Calculations on Sn-site Pb in a sheet of Sn2HfF8 (sublattice concentration 1/8) with HISS (remark: doubtful) yield a valence band maximum below the vacuum level of 7.42 eV.
With HSE06, we obtain for a (11-20) slab of LiNbO3-type MgSnO3 (7.9 Å thick) a valence band maximum below the vacuum level of 7.81 eV.
With HISS, we obtain for the (11-20) surface of SrMnF6 (space group R-3m) (3.6 Å film) a valence band maximum below the vacuum level of 11.55 eV.
Calculations on the (001) surface of BaSO4 (space group Pnma) (10.7 Å film) with HSE12 yield a valence band maximum below the vacuum level of 8.14 eV.
Calculations on a neutral I vacancy in a sheet of Mg2MnI6 (36-atom cell) with HSE06 yield a valence band maximum below the vacuum level of 2.97 eV.
With HSE06, we obtain for a (010) slab of Cu2CdGeS3Te (space group #8) (4.0 Å thick) a valence band maximum below the vacuum level of 6.21 eV.
Calculations on a (100) slab of Si3C2Ge (space group #31) (9.3 Å thick) with PBEsol yield a valence band maximum below the vacuum level of 4.98 eV.
With HSE06, we obtain for a (11-20) slab of Mg2PbS3 (space group #164) (9.5 Å thick) a valence band maximum below the vacuum level of 4.87 eV.
Calculations on a sheet of SbTeBr (space group P3m1) (1 layer) with N12 (remark: doubtful) yield a valence band maximum below the vacuum level of 6.13 eV.
Calculations on a nanosheet of SbSeCl (space group #166) (number of layers: 2) with PBEsol+D3(BJ) yield a valence band maximum below the vacuum level of 5.79 eV.
With AM05, we obtain for a (100) slab of In5P4As (space group #82) (18.7 Å thick) a valence band maximum below the vacuum level of 4.33 eV.
With LDA, we obtain for a sheet of CdI2 (space group P-3m1) (4 layers) a valence band maximum below the vacuum level of 6.37 eV.